DFT results

Calculations on Cl-doped Σ5 (310)[001] symmetric tilt grain boundary of bcc W (lowest-energy site, one solute atom per 0.79 nm²) with r²SCAN yield a distance from the Cl solute to the nearest W atom of 2.35 Å, a Bader charge on the Cl solute atom of -0.80 e and a chlorine solute atomic volume from Voronoi analysis of 17.4 Å^3.